Calculated properties

HSE06 on r2SCAN geometries gives an In atom (bonded to 6 O; 2.80 Å from the defect) at interstitial H (charge +1; as a hydroxyl; nearest metals Zn at 2.3 Å, Zn at 2.3 Å, Zn at 2.6 Å, Zn at 2.6 Å and In at 2.8 Å) in a-InGaZnO4 (remark: such values missed their lab check, which had only other elements; a learned potential made the glass) a ¹¹⁵In quadrupolar coupling constant C_Q of -148 MHz.